Simulation summary

At the ωB97M-V without VV10//ωB97X-D3(BJ) level, gaseous InCl2(OH) (name: dichloro(hydroxo)indium) shows a μ_tot of 1.30 D.
According to scalar-relativistic r²SCAN, the isolated neutral Cs–Hf diatomic system (lowest electronic state found, positive if the Hf end is positive) has a dipole at 0.4 Å internuclear separation of 1.16 D, a dipole at 0.45 Å internuclear separation of 4.31 D, a dipole at 0.5 Å internuclear separation of 2.16 D, a dipole at 0.6 Å internuclear separation of -2.70 D, a dipole at 0.7 Å internuclear separation of -4.71 D and a dipole at 0.8 Å internuclear separation of -5.67 D.
At the scalar-relativistic r²SCAN level, the isolated neutral Ca–In diatomic system (lowest electronic state found, positive if the In end is positive) shows a dipole at 0.25 Å internuclear separation of 1.69 D, a dipole at 0.3 Å internuclear separation of 2.20 D, a dipole at 0.35 Å internuclear separation of 2.48 D, a dipole at 0.4 Å internuclear separation of 3.01 D, a dipole at 0.45 Å internuclear separation of -3.34 D and a dipole at 0.5 Å internuclear separation of -3.49 D.
According to scalar-relativistic r²SCAN, the isolated neutral Ga–Sb diatomic system (lowest electronic state found, positive if the Sb end is positive) has a dipole at 0.7 Å internuclear separation of 1.48 D, a dipole at 0.8 Å internuclear separation of -0.92 D, a dipole at 0.9 Å internuclear separation of -0.12 D, a dipole at 1 Å internuclear separation of 0.11 D, a dipole at 1.1 Å internuclear separation of 0.02 D and a dipole at 1.2 Å internuclear separation of -0.18 D.
According to ωB97M-V without VV10//ωB97X-D3(BJ), gaseous Ru(allyl)(CO)2 (name: (allyl)dicarbonylruthenium) has a μ_tot of 2.14 D.
At the ωB97M-V without VV10//ωB97X-D3(BJ) level, gaseous Ti(NH2)3(NMe2) (name: triamido(dimethylamido)titanium) shows a μ_tot of 0.41 D.
At the scalar-relativistic r²SCAN level, the isolated neutral Ar–Hf diatomic system (lowest electronic state found, positive if the Hf end is positive) shows a dipole at 1.3 Å internuclear separation of 0.09 D, a dipole at 1.4 Å internuclear separation of 0.04 D, a dipole at 1.5 Å internuclear separation of -0.22 D, a dipole at 1.6 Å internuclear separation of -1.31 D, a dipole at 1.8 Å internuclear separation of -2.07 D and a dipole at 2 Å internuclear separation of -2.59 D.
At the PBE0-D3(BJ) level, gaseous Co(iPr-amd)3 (iPr-amd: N,N'-diisopropylacetamidinato) shows a dipole moment of the molecule, μ of 0.39 D, a HOMO eigenvalue of -5.16 eV, a calculated HOMO/LUMO gap, ΔEH-L of 4.81 eV, a zero-point energy (ZPE) of 1936.5 kJ/mol, a standard-state entropy at 298 K of 936 J/(mol K) and a harmonic IR peak position of the most intense band of 1621 cm-1.
According to PBE0-D3(BJ), gaseous SnH3Cl has a dipole moment of the molecule, μ of 2.49 D, a HOMO eigenvalue of -8.65 eV, a calculated HOMO/LUMO gap, ΔEH-L of 7.62 eV, a zero-point energy (ZPE) of 55.9 kJ/mol, a standard-state entropy at 298 K of 276 J/(mol K) and a harmonic IR peak position of the most intense band of 1972 cm-1.
According to ωB97X-D3(BJ), gaseous RuH(O)3(SiH3O) (remark: a species has a lower, rearranged form) has a μ_tot of 0.73 D.
According to ωB97M-V without VV10//ωB97X-D3(BJ), gaseous InMeCl (name: chloro(methyl)indium) has a μ_tot of 3.41 D.
According to ωB97X-D3(BJ), gaseous Si(CH3)3(OSi(OH)(OSiH3)2) has a μ_tot of 0.91 D.
At the ωB97X-D3(BJ) level, gaseous AlFI2 shows a μ_tot of 0.93 D.
At the scalar-relativistic r²SCAN level, the isolated neutral Cr–Cu diatomic system (lowest electronic state found, positive if the Cu end is positive) shows a dipole at 0.6 Å internuclear separation of -0.67 D, a dipole at 0.7 Å internuclear separation of -3.18 D, a dipole at 0.8 Å internuclear separation of -3.70 D, a dipole at 0.9 Å internuclear separation of -4.08 D, a dipole at 1 Å internuclear separation of -4.15 D and a dipole at 1.1 Å internuclear separation of -3.88 D.
At the scalar-relativistic r²SCAN level, the isolated neutral Ga–Au diatomic system (lowest electronic state found, positive if the Au end is positive) shows a dipole at 0.8 Å internuclear separation of -1.65 D, a dipole at 0.9 Å internuclear separation of -0.86 D, a dipole at 1 Å internuclear separation of -0.16 D, a dipole at 1.1 Å internuclear separation of -1.04 D, a dipole at 1.2 Å internuclear separation of -0.82 D and a dipole at 1.3 Å internuclear separation of -0.69 D.
According to ωB97M-V without VV10//ωB97X-D3(BJ), gaseous Sc(NCO)3 (name: tris(isocyanato)scandium) has a μ_tot of 0.03 D.
According to ωB97M-V without VV10//ωB97X-D3(BJ), gaseous WFCl3 (name: trichlorofluorotungsten) has a μ_tot of 0.31 D.
At the scalar-relativistic r²SCAN level, the isolated neutral Zn–Ge diatomic system (lowest electronic state found, positive if the Ge end is positive) shows a dipole at 0.25 Å internuclear separation of 0.13 D, a dipole at 0.3 Å internuclear separation of 0.11 D, a dipole at 0.35 Å internuclear separation of 0.34 D, a dipole at 0.4 Å internuclear separation of 0.45 D, a dipole at 0.45 Å internuclear separation of 0.54 D and a dipole at 0.5 Å internuclear separation of 2.45 D.
At the PBE0-D3(BJ) level, gaseous ZnMe2(NH2Me) shows a dipole moment of the molecule, μ of 3.77 D, a HOMO eigenvalue of -6.45 eV, a calculated HOMO/LUMO gap, ΔEH-L of 5.95 eV, a zero-point energy (ZPE) of 358.5 kJ/mol, a standard-state entropy at 298 K of 415 J/(mol K) and a harmonic IR peak position of the most intense band of 921 cm-1.
At the PBE0-D3(BJ) level, gaseous SnMe3(iBu) shows a dipole moment of the molecule, μ of 0.18 D, a HOMO eigenvalue of -7.20 eV, a calculated HOMO/LUMO gap, ΔEH-L of 6.86 eV, a zero-point energy (ZPE) of 601.5 kJ/mol, a standard-state entropy at 298 K of 500 J/(mol K) and a harmonic IR peak position of the most intense band of 777 cm-1.
At the PBE0-D3(BJ) level, gaseous B(SiCl3)Cl2 shows a dipole moment of the molecule, μ of 0.98 D, a HOMO eigenvalue of -8.69 eV, a calculated HOMO/LUMO gap, ΔEH-L of 5.89 eV, a zero-point energy (ZPE) of 33.3 kJ/mol, a standard-state entropy at 298 K of 427 J/(mol K) and a harmonic IR peak position of the most intense band of 599 cm-1.
At the scalar-relativistic r²SCAN level, the isolated neutral Si–Mn diatomic system (lowest electronic state found, positive if the Mn end is positive) shows a dipole at 1.6 Å internuclear separation of 1.54 D, a dipole at 1.8 Å internuclear separation of 2.17 D and a dipole at 2 Å internuclear separation of 2.54 D.
At the ωB97M-V without VV10//ωB97X-D3(BJ) level, gaseous Ni(CO)2(SMe2) (name: dicarbonyl(dimethyl sulfide)nickel) shows a μ_tot of 4.44 D.
According to ωB97M-V without VV10//ωB97X-D3(BJ), gaseous GeH2(NHMe2) (name: (dimethylamine)dihydridogermanium) has a μ_tot of 4.78 D.